Computed values

Task: estimate the DFT (r2SCAN) result for Mn2Ni3P [R-3m].
Answer: elastic stiffness constant C11 285 GPa, elastic stiffness constant C12 90.1 GPa, elastic stiffness constant C13 102 GPa, elastic stiffness constant C33 381 GPa, elastic stiffness constant C44 100 GPa and elastic stiffness constant C14 8.7 GPa